crystal & space group & system & theory & result & expt. \\
\hline
SrTiF$_6$ & - & (110)-oriented film, ≈9-Å-thick layer, indices in the ordered crystal's lattice basis & HISS & calculated smallest direct gap 6.259 eV & - \\
Cd2HgSSe2 & P3m1 & (11-20) surface, 4.3 Å film & r2SCAN & calculated smallest direct gap 1.992 eV & - \\
MgCuAs & P6$_3$mc, no. 186 & - & HSE06 & calculated smallest direct gap 0.354 eV; hole mass (harmonic mean over directions) 0.163 m_e & - \\
K$_2$Ti$_2$O$_5$(010) & C2/m, no. 12 & film 3.8 angstroms in thickness & PBEsol & calculated smallest direct gap 3.494 eV & - \\
Hf3Ti2S5Se5 & Cm & sheet, 2 layers & HSE06+D3(BJ) & calculated smallest direct gap 0.818 eV & - \\
AgBi$_2$Se$_3$Cl(010) & P2$_1$/m, no. 11 & film 8.2 angstroms in thickness & HSE06 & calculated smallest direct gap 1.562 eV & - \\
Al2Ge2O7 & P21/c & (010) surface, 9.6 Å film & HSE06 & calculated smallest direct gap 4.824 eV & - \\
YBr$_3$ & R$\bar{3}$, no. 148 & atomically thin sheet, 3 ML & HSE06+D3(BJ) & calculated smallest direct gap 5.275 eV; hole mass (harmonic mean over directions) 4.319 m_e & - \\
NaRhS$_2$ & P$\bar{3}$m1, no. 164 & - & PBEsol & calculated smallest direct gap 1.022 eV & - \\
ordered Cd$_{0.75}$Hg$_{0.25}$Se & Pmn2$_1$, no. 31 & - & HISS & calculated smallest direct gap 1.472 eV & - \\
ordered In$_{0.5}$Ga$_{0.5}$S(010) & P2$_1$/m, no. 11 & film 7.3 angstroms in thickness & r²SCAN+rVV10 & calculated smallest direct gap 2.119 eV & - \\
In2S3 & R-3c & - & sX-LDA & calculated smallest direct gap 1.252 eV & In2S3 (β, I41/amd): smallest direct gap 2.03 eV (300 K, optical) \\
RbMgRhCl$_6$(11$\bar{2}$0) & P312, no. 149 & film 12.5 angstroms in thickness & HSE06 & calculated smallest direct gap 2.615 eV & - \\
Bi5SbSe3Te6 & Cm & sheet, 2 layers & rVV10 & calculated smallest direct gap 0.436 eV & - \\
TlI$_3$(001) & Pnma, no. 62 & film 19.1 angstroms in thickness & HSE06 & calculated smallest direct gap 2.704 eV & - \\
MgCd$_3$ZnTe$_5$(11$\bar{2}$0) & R3m, no. 160 & film 9.0 angstroms in thickness & HSE06 & calculated smallest direct gap 2.426 eV & - \\